MACE-MPA-0 (machine-learned potential) predicts that Co₄Ni₃PtTi₄W₄ (space group Immm, orthorhombic) has a shear modulus (Hill average) of 75.73 GPa, a Young's modulus (Hill average) of 203.5 GPa, a highest zone-centre vibration of the computed cell of 255.2 cm⁻¹, an energy of mixing from TiWCoPt and TiWCoNi in the Pmmm structure of 4.196 meV/atom, a Poisson's ratio (Hill average) of 0.343 and a longitudinal speed of sound in a polycrystal of 5.196 km/s.

GGA-PBEsol gives a neutral Ti vacancy in Al₃Sc₄Ti (space group P4/mmm, tetragonal) (32-atom cell) a mean outward shift of the defect site's first shell of neighbours of -0.102 Å and a largest shift of a host atom of 0.102 Å.